Q: What does r2SCAN meta-GGA give for PdPt5CoAl2 (Fmm2)?
A: The theoretical density is 15.34 g/cm³, the average distance from each atom to its closest neighbor is 2.585 Å, the a-axis length is 3.950 Å, the unit-cell parameter b is 11.85 Å, the length of lattice vector c is 11.05 Å and the mean nearest-neighbour (NN) distance of palladium for a coordination number of 12 is 2.757 Å.

Q: What does r2SCAN meta-GGA give for the (100) face of CoAu8 (I4/mmm) (17.4-Å-thick slab) (remark: not the ground state)?
A: The E_vac − EF is 4.96 eV.